ωB97M-V/SMD//B3LYP-D4 run on first intermediate in the aqueous cleavage of the Sn-O bond of SnF3-OSi(OH)3 (a cluster model of a silicate of Sn) by H3PO4, 3 further explicit waters, etchant at 1 mol/L, a path on which the metal first binds the new group; at this point: with the bond whole and a new group other than water on the metal finished: Wiberg bond order between the central Sn and the leaving O = 0.54, intrinsic atomic orbital (IAO) charge on the Sn center = 2.10 e, IAO charge q(O) of the leaving atom = -1.04 e
ωB97M-V/SMD//B3LYP-D4 run on the second transition state in the aqueous cleavage of the Sn-O bond of SnF3-OSn(OH)3 (a cluster model of SnO2) by HF with H3O⁺, 3 further explicit waters, etchant at 1 mol/L, its parts already together, a path on which the metal first binds the new group; at this point: Sn-O breaks finished: Wiberg bond order between the central Sn and the leaving O = 0.09, intrinsic atomic orbital (IAO) charge on the Sn center = 2.12 e, IAO charge q(O) of the leaving atom = -0.90 e
ωB97M-V/SMD//B3LYP-D4 run on the third transition state in the aqueous cleavage of the Sn-O bond of Sn(OH)3-OSn(OH)3 (a cluster model of SnO2) by HF2⁻, 4 further explicit waters, etchant at 1 mol/L, a path on which the metal first binds the new group; at this point: Sn-O breaks finished: Wiberg bond order between the central Sn and the leaving O = 0.05, intrinsic atomic orbital (IAO) charge on the Sn center = 2.03 e, IAO charge q(O) of the leaving atom = -0.90 e